According to HSEsol, LuCuCdAs2 (P3m1, no. 156) has a calculated VBM–CBM gap of 0.48 eV.
According to PBEsol, wurtzite AlP (-0.75% biaxial strain in the (0001) plane) has a static relative permittivity of 10.6. Experimentally, unstrained AlP (zincblende, F-43m) has a static permittivity of 9.8.